Simulation summary

[RPBE//r2SCAN+rVV10] fluorinated bixbyite In₂O₃(111) with 3.4 F/nm², ligand transfer F* + GaCl3 → Cl* + GaFCl2, which hands Cl to a top In atom (originally bonded to 3 O and 3 F), surface area of 1.78 nm² per cell (remark: r2SCAN+rVV10 missed its lab check on barriers; a higher saddle may lie on the way): transition-state energy (relative to the separated reactants) = 0.82 eV, reverse barrier (from the adsorbed products) = 1.55 eV
[HSE06] H_i near the Si₃N₄/Al₀.₂₅Ga₀.₇₅N interfaces (polar faces of Al₀.₂₅Ga₀.₇₅N), defect bound to 1 N at q = +1 and to 1 Si at q = -1, located in amorphous Si₃N₄ 0.1 Å from interface 2 with N-polar (0001̄) Al₀.₂₅Ga₀.₇₅N (remark: one site in one model): net spin moment (charge state -1) = 0.00 μB, length of the H atom's shortest bond, to Si (charge state -1) = 1.466 Å, intrinsic atomic orbital (IAO) charge of the H atom (charge state -1) = -0.15 e